DFT results

According to DFT (r2SCAN), LiCa4B3N6 (Im-3m, no. 229) has a bulk modulus K of 92 GPa.
According to DFT (r2SCAN), the (11-20) facet of BaCa2MgSi2O8 (P-3, no. 147) has a surface formation energy of 1.13 J/m^2.
At the DFT (r2SCAN) level, Hf4TiC5 (I4/m) shows a V/N of 12.1 Å3/atom.
At the the RPA on formation and cohesion (on r2SCAN's orbitals) level, TiCu4Al (Cmmm, no. 65) (remark: from hcp Ti) shows a compound formation energy from RPA total energies of -0.197 eV per atom.